Computed values

low-density amorphous InGaZnO₄ (5.24 g/cm³), metal with a share of the trapped electrons at interstitial H (charge -1; with two electrons trapped on metals) by LAK ΔSCF on r²SCAN geometries (remark: not checked against measurements; a learned potential made the glass; some sites may ionize in a larger cell; some sites aren't minima in HSE06; most sites include a lasting rearrangement of the glass; most sites are probably less stable than at charge +1) => scatter (1σ) of the core-level In 3d binding-energy shift (over 35 sites where that is In) 0.38 eV
bare (110) face of molybdenum, reaction MoOF4 → MoF4* + O* at a full inhibitor layer of aniline (bound by aniline → C6H6N* + ½ H2; 2.6 per nm²), at a gas pressure of 10 Pa, in a 1.54 nm² simulation cell by transition-state theory on rev-vdW-DF2//r²SCAN+rVV10 (remark: not checked against measurements; an unconfirmed saddle; each molecule is taken to wait as the bound ion; its electronic state is in doubt; the adsorbed precursor is ionized, so this holds only at about one per cell; with estimated vibrations) => log10 of the rate constant of the reaction from the adsorbed state in s⁻¹ (400 °C) 2.5
wurtzite phase of bulk ZnO, no applied stress by r²SCAN+rVV10 (remark: not checked against measurements) => edge a of its 4-atom cell 3.227 Å, edge b of its 4-atom cell 3.227 Å, edge c of its 4-atom cell 5.199 Å
Mg2Ni3Si (R-3m) by TASK (remark: not checked against measurements) => product ρλ of resistivity and mean free path (constant mean free path, along a) 27.8 ×10⁻¹⁶ Ω m², product ρλ of resistivity and mean free path (constant mean free path, along c) 9.23 ×10⁻¹⁶ Ω m², product ρλ of resistivity and mean free path (constant mean free path, averaged over directions) 16.6 ×10⁻¹⁶ Ω m²
bulk LaF₃ crystal (P-3c1), etch reaction LaF3(s) + HI(g) → LaF2I(g) + HF(g) by RPBE//r²SCAN+rVV10 (remark: only r2SCAN+rVV10 has a lab check's verdict) => overall reaction energy per atom removed 2.44 eV
short-circuited Cu(110)/wurtzite AlN(0001)/Cu(110) capacitor, 8 cation layers thick, fcc Cu strained to match the film, abrupt interfaces, single domain by LDA on r²SCAN+rVV10 geometries (remark: not checked against measurements) => out-of-plane electric field in the film (negative if it opposes the polarization) -6.5 MV/cm
gas-phase dissociation SnCl4(NMe3) → SnCl4 + NMe3 by ωB97M-V//ωB97X-D3(BJ) (remark: not checked against measurements) => bond dissociation energy at 0 K 0.80 eV
polar orthorhombic (Pca21) Hf0.5Zr0.5O2 with La on 6.25% of the cation sites and Ta on 6.25% of the cation sites, stress-free, one quasi-random Hf14Zr14La2Ta2O64 cell, uniform polarization reversal with the polar and spacer layers swapping roles by r²SCAN+rVV10 (remark: not checked against measurements) => energy of the reversed state relative to the start, with the dopants left in place -4.1 meV per formula unit, spontaneous polarization (half the charge switched along c) 52.0 μC/cm²